First-principles data

PdSb2 [No. 205], -2% uniaxial strain along [110]; GGA-PBEsol; ρ: 8.654 g/cm³; average nearest-neighbour interatomic distance: 2.662 angstrom; shortest Pd–neighbor distance in the first coordination shell: 2.652 angstrom; longest Pd bond length in the first coordination shell: 2.689 angstrom; average transverse strain: 0.794 % [observed: unstrained PdSb2 (pyrite, Pa-3): density 8.625 g/cm³ (298 K)]
K2RbScCl6 [Fm-3m]; r2SCAN meta-GGA; ρ: 2.082 g/cm³; average nearest-neighbour interatomic distance: 2.822 angstrom; lattice parameter a: 11.04 angstrom; avg. NN distance at the Sc site (6 neighbors): 2.479 angstrom
NbMnB2 [No. 38], spins alternating (001) planes; GGA-PBE; ρ: 6.999 g/cm³; average nearest-neighbour interatomic distance: 2.049 angstrom
CuCo2Pd [P4mm]; GGA-PBE; ρ: 9.647 g/cm³; average nearest-neighbour interatomic distance: 2.507 angstrom; lattice parameter a: 2.650 angstrom; c-axis length: 7.055 angstrom; avg. NN distance at the Cu site (13 neighbors): 2.674 angstrom